DFT results

C₄MoTi₂Zr (space group #47) was studied in BEEF-vdW, where its electronic density of states near the Fermi level (within about 0.2 eV) equals 0.397 states/eV per atom.